HfRuSb(100) slab in F-43m, HfSb-terminated, with Ru beneath | r²SCAN | work function φ 3.8 eV
Y6Ni20P13 in P-6, (11-20) surface, ending in Ni over P, 2 Ni, YP (out of YP2), Ni, P (out of YP) and Ni | r²SCAN | work function φ 4.0 eV
paraelectric Sn2P2S6(010) slab, S-terminated, with S beneath, from the bulk band edges | r²SCAN | E_vac − E_VBM 6.1 eV
monoclinic Ga2O3(20-1) slab, Ga-terminated, with O beneath, from the bulk band edges | r²SCAN | electron affinity 5.3 eV; vs experiment: Ga2O3 (C2/m): electron affinity 4 eV (approximate)
cubic CaF2, v_F–O_F | HSE06 (remark: shallow levels aren't counted) | lowest charge at which the defect is stable -2 e
Sr7Hf(BO3)6 in R-3, v_B center | r2SCAN with HSE06 band edges (remark: further charges may be stable) | number of singly occupied orbitals in the +2 charge state 1 | number of singly occupied orbitals in the +1 charge state 0.00 | number of singly occupied orbitals in the 0 charge state 1 | number of singly occupied orbitals in the -1 charge state 0.00 | number of singly occupied orbitals in the -3 charge state 0.00
HfO2 in Pca21, Hf vacancy | r²SCAN (remark: the host may rearrange around v_Hf(-1); v_Hf can rearrange into a lower defect) | (2-/-) thermodynamic transition level above the valence band edge 1.10 eV
Ba3CaIr2O9(001) slab in C2/c, terminated by half a plane of BaO3, with Ir, BaO3, Ca, BaO3, Ir, BaO3 and Ir beneath | r²SCAN | surface energy σ 1.1 J/m²
Al2(CN2)3 in R-3c, Co_Al center | r2SCAN with HSE06 band edges | ZPL energy for electron capture by the +1 charge state 3.47 eV | dFC (electron capture, initial charge state +1) 0.51 eV | mean phonon energy of the q → q − 1 electron-capture transition with q = +1 110 meV | S (Huang–Rhys, lower bound) for e⁻ capture at q = +1 4.6 | classical barrier for nonradiative electron capture in the +1 charge state 4.29 eV | emission peak energy for radiative electron capture in charge state +1 2.96 eV
chalcocyanite (CuSO4), (010) face, terminated by half a plane of O, with half a plane of SO2, half a plane of O and Cu beneath | r²SCAN | sphere-integrated magnetisation of the outermost copper atoms 0.63 Bohr magnetons
Cr2XeF10(100) slab in P-1, F-terminated, with XeF beneath | r2SCAN+U+rVV10 | cleavage energy Ecl 17.9 meV Å⁻² | azimuthally averaged tensile surface stress 0.1 N/m
Cs2C2O4 in P2_1/c, F_O center, site 4e at 0.5 0.15 0.77, in the growth that favours it most | r2SCAN with HSE06 band edges (remark: further charges may be stable) | defect formation enthalpy with the Fermi energy at midgap 2.27 eV
stannite Cu2HgGeTe4(101) slab in I-42m, terminated by half a plane of Hg, with Te beneath | r2SCAN+rVV10 | out-of-plane displacement of outer mercury atoms (positive away from the slab centre) -1.17 Å
Ca3Ga2P4 in C2/c, Si_Ga center, in the growth that favours it most | r2SCAN with HSE06 band edges | defect formation enthalpy with the Fermi energy at midgap 0.68 eV
Bi2Ti2O7 in C2/m, Sn_Bi center | r2SCAN with HSE06 band edges | (-/+) thermodynamic transition level above the valence band edge 2.45 eV | (-/+) thermodynamic transition level below the conduction band edge 1.40 eV
La2YSi2(001) slab in P4/mbm, terminated by 2 La, with YSi2 beneath | r²SCAN | work function φ 3.0 eV
HfZrO4 in Pc, Ga on Hf's site next to W on Hf's site, an ordered alloy | PBE0 (remark: some electrons of Ga_Hf–W_Hf(-4) may be the host's own; some electrons of Ga_Hf–W_Hf(-7) may be the host's own; Ga_Hf–W_Hf(-7) may not be converged; the host may rearrange around Ga_Hf–W_Hf(-7); a level of Ga_Hf–W_Hf may be missing) | (7-/4-) thermodynamic transition level above the valence band edge 5.80 eV
zinc-blende GaAs in F-43m, Te_As–S_As | HSE06 | Eb for Fermi energy at the valence band edge (> 0 is attractive) -0.27 eV | Eb for Fermi energy at mid-gap (> 0 is attractive) -0.27 eV
Ca5Bi3O12(0001) slab in P-62m, terminated by Bi2O4 (out of Bi3O6), with Ca5O6 beneath | r²SCAN | work function φ 5.2 eV
Tb3WO6(BO3) in P6_3, v_W center | HSE06 (remark: further charges may be stable; 4f levels left out) | (6-/4-) thermodynamic transition level above the valence band edge 3.28 eV | (6-/4-) thermodynamic transition level below the conduction band edge 1.58 eV
B1 MgO, Zr_Mg center | r2SCAN with HSE06 band edges | number of singly occupied orbitals in the +2 charge state 0.00 | number of singly occupied orbitals in the +1 charge state 1 | number of singly occupied orbitals in the 0 charge state 2
alpha-Zn2V2O7, Va_O center, site 8f at 0.22 0.42 0.11 | r2SCAN with HSE06 band edges (remark: further charges may be stable) | number of singly occupied orbitals in the +2 charge state 0.00 | number of singly occupied orbitals in the +1 charge state 1
Ca2PtAl in R3m | r2SCAN+rVV10 | formation energy per atom -0.7 eV atom⁻¹
alpha-quartz GeO2, Y_Ge–Hf_Ge | PBE0 (remark: the host may rearrange around Hf_Ge–Y_Ge(+1); a lower state of Hf_Ge–Y_Ge(+1) may be missing; Y_Ge can rearrange into a lower defect; the host may rearrange around Y_Ge(+1)) | Eb for (Hf_Ge–Y_Ge) (q = +1) formed from Hf_Ge (q = 0) + Y_Ge (q = +1) (> 0 is attractive) 0.39 eV